HISS gives N_O in amorphous In-Ga-Zn-O (In:Ga:Zn = 4:1:1) (relative to half a molecule each of N2 and O2, electron chemical potential at the CBM, O site originally bonded to In at 2.07, 2.10 and 2.23 Å) (remark: a learned potential made the glass; not checked against measurements, and a related check on crystals missed; one site in one model) a formation energy in charge state +1 of 4.96 eV and a formation energy in charge state -1 of 4.25 eV.
optB88-vdW//rev-vdW-DF2 gives CCCCC adsorbed on Al-terminated γ-TiAl(110) (remark: the same calculation in rev-vdW-DF2 missed its lab check) a ΔE_form (ref. CH4(g) and H2(g)) of 6.29 eV.
DD-PBE0 predicts that interstitial O2 in a-InGaZnO with In:Ga:Zn = 2:1:3 (at the edge of a void, where it stays an S = 1 O2 molecule at net charge 0, neither O attached to a metal, electron chemical potential at the CBM, O2 gas reservoir) (remark: a learned potential made the glass; not checked against measurements, and a related check on crystals missed; without dispersion; one site in one model) has a formation energy in charge state 0 of 0.73 eV, a formation energy in charge state -1 of 0.22 eV and a formation energy in charge state -2 of -0.70 eV.
rev-vdW-DF2 gives cyclo[C(CH2CH3)(SiH)CHCHCHCH](ads) on NiSi(111), Ni/Si-terminated (remark: this method missed its lab check; the surface itself rearranges) a formation energy taking CH4(g), SiH4(g) and H2(g) as reference states of 5.14 eV.